Calculated properties

## hexagonal intermetallic EuHg$_{3}$ (space group P6$_{3}$/mmc)
PBEsol results
remark: not the ground state
lattice constant a: 6.693 Å
lattice constant c: 5.030 Å
density: 12.83 g/cm³
mean distance to the nearest neighbour: 3.149 Å
shortest distance between two atoms: 3.126 Å
observed: a = 6.794, c = 5.074 Å (Ni3Sn type)

## hexagonal intermetallic Y$_{3}$NiZn$_{2}$Al$_{3}$ (space group P-62m)
r2SCAN results
lattice constant a: 6.980 Å
lattice constant c: 4.158 Å